First-principles data

We ran rev-vdW-DF2 on a cluster of 3 aluminum atoms on hydroxylated monoclinic HfO2(-111) with terminal and bridging OH densities of 2.3 and 2.3 per nm² (lowest form found, unreacted with the surface) (remark: the same calculation in r2SCAN+rVV10 missed its lab check; rests on an intact structure that is metastable against reacting with the surface) and found that its energy gain per atom on clustering of isolated adatoms (positive if clustering is favourable) is 0.17 eV, its E_detach (one atom to an isolated adatom) is 0.55 eV, its energy per atom relative to the bulk metal is 1.04 eV and its binding energy per atom relative to free atoms (positive = bound) is 2.31 eV.
We ran rev-vdW-DF2 on Ni3/H-Si(111), with one H on every top Si atom (lowest form found, including any reaction with the surface) (remark: the same calculation in r2SCAN+rVV10 missed its lab check; an atom lies within the surface; includes the cost of raising sunken adatoms to the surface; it reacts with the surface, and a lower structure may well be missing) and found that its energy gain per atom on clustering of isolated adatoms (positive if clustering is favourable) is 0.13 eV.
When a supported Ta_3 cluster on NH2- and NH-covered β-Si3N4(10-10) (4.5 and 4.5 per nm², respectively) (lowest form found, unreacted with the surface) is calculated with rev-vdW-DF2 (remark: the same calculation in r2SCAN+rVV10 missed its lab check; rests on an intact structure that is metastable against reacting with the surface; the flat form isn't level), the energy gain per atom on clustering of isolated adatoms (positive if clustering is favourable) is 2.85 eV, the energy per atom relative to the bulk metal is 3.59 eV and the binding energy per atom relative to free atoms (positive = bound) is 4.67 eV.
We ran HSE06+D3(BJ)//r²SCAN+rVV10 on a cluster of 2 Zn atoms on the bare GaN(10-10) surface (lowest form found, unreacted with the surface) (remark: the same calculation in r2SCAN+rVV10 missed its lab check) and found that its energy gain per atom on clustering of isolated adatoms (positive if clustering is favourable) is -0.05 eV, its E_detach (one atom to an isolated adatom) is -0.09 eV and its binding energy per atom relative to free atoms (positive = bound) is 1.05 eV.